{"formula": "Cs3KSc4Te8", "sg": "Imm2", "xc": "BLYP", "remark": "doubtful: it includes the strain energy of another functional's geometry", "energy of mixing from CsScTe2 and KScTe2 in the P63/mmc structure [meV/atom]": 4.864}